Simulation summary

crystal	symmetry	case	functional	relative energy taking the Pm atomic ordering with 38% unlike-species pairs as zero [meV per atom]
Ga3AlN4	Pm, monoclinic	Pm ordered phase, 42% dissimilar pairs	SevenNet-0 (machine-learned potential)	0.041